Simulation summary

r²SCAN+U+rVV10 predicts that orthorhombic Rb2V2HCl5 (Amm2, No. 38) has a ΔHf of -1.62 eV per atom.

r²SCAN+D4 gives triclinic C3H6PN (P1, No. 1) a ΔHf of -0.01 eV per atom.

r2SCAN predicts that cubic Eu2RhIr (Fm-3m, No. 225) has a ΔHf of -0.32 eV per atom.

r²SCAN+U gives tetragonal Ni7O8 (P4/mmm, No. 123) a ΔHf of -1.10 eV per atom.

r²SCAN+U gives orthorhombic BaNiO2 (Cmcm, No. 63) a ΔHf of -2.01 eV per atom.

r2SCAN gives Hf3Co4Cu2Al3 (P3m1) a ΔHf of -0.45 eV per atom.

r2SCAN predicts that monoclinic KAg3F3 (C2/m, No. 12) has a ΔHf of -1.51 eV per atom.

r²SCAN+rVV10 predicts that LiCuO2 (C2/c) has a ΔHf of -1.24 eV per atom.

r2SCAN gives orthorhombic TiIn2 (Pbam, No. 55) a ΔHf of -0.15 eV per atom.

r2SCAN gives TiB (Cmcm) a ΔHf of -0.89 eV per atom. Experiment gives TiB (Pnma) a formation enthalpy of -160 kJ/mol (298 K).

r2SCAN predicts that cubic GdPd6Ag (Fm-3m, No. 225) has a ΔHf of -0.42 eV per atom.

HSEsol gives hexagonal SnTaSe2 (P63/mmc, No. 194) a ΔHf of -0.75 eV per atom.

r2SCAN gives tetragonal Hf2Pt3 (I4/mmm, No. 139) a ΔHf of -1.18 eV per atom.

r²SCAN+rVV10 gives orthorhombic BOF (Amm2, No. 38) a ΔHf of -2.73 eV per atom. Experimentally, B3O3F3 (phase not stated) has a formation enthalpy of -2454 kJ/mol (298.15 K, solution calorimetry).

r²SCAN+U gives rhombohedral KNiF4 (R-3, No. 148) a ΔHf of -2.31 eV per atom.

PBE predicts that TiNb2 (P4/nmm) has a ΔHf of 0.03 eV per atom.